Computed values

| crystal | symmetry | case | theory | remark | result |
|---|---|---|---|---|---|
| intermediate in the aqueous cleavage of the Si-N bond of Si(OH)3-NHSiH3 (a cluster model of silicon nitride) by water (helped by HF) | - | 3 further explicit waters, etchant at 1 mol/L, associative path; at this point: adduct | B3LYP-D4/C-PCM | - | Si-N distance (bond to the leaving group) 1.964 Å |
| orthorhombic Ni2Si | Pnma | chemical (antisite) disorder, S_LRO = 0.51, versus 1 for the ordered crystal and 0 for random site occupancy | DFT-PBEsol | the lattice partly rebuilt itself on relaxing; a cell changed shape, which a film might not allow | typical distance from Si to the nearest Si 2.56 Å; typical distance from Si to the nearest Ni 2.30 Å; typical distance from Ni to the nearest Ni 2.43 Å |
| Mn-doped Ir(100) (one substitutional Mn in the topmost layer) | - | - | RPBE on rescaled rev-vdW-DF2 geometries | the same calculation in rev-vdW-DF2 missed its lab check on pure metals; the real surface reconstructs, unlike this one | substitution energy (Mn taken from a free Mn atom, Ir returned to solid Ir) -3.99 eV; segregation energy (from the like site 3.8 Å deep, negative if this site is favored) -0.19 eV |
| polar Pca2₁ orthorhombic ZrO2 | - | (111) film, +3% biaxial strain, homogeneous switching with exchange of the polar and spacer layers | HSE06 on r²SCAN+rVV10 geometries | another path to the same state is lower | theoretical band gap (at the transition state) 6.07 eV |